Calculated properties

When N2H4* + Br* → NH2NH* + HBr* over Mo(110) at an Br precoverage of 5.3 per nm² (supercell area of 1.12 nm²) is calculated with harmonic transition-state theory on rev-vdW-DF2 (remark: this method missed its lab check on clean surfaces' barriers; the layer rearranges into a higher form than its reference, and a lower one may exist), the log10 of the reverse reaction rate per site in s⁻¹ at unit coverages and 300 °C is 6.6.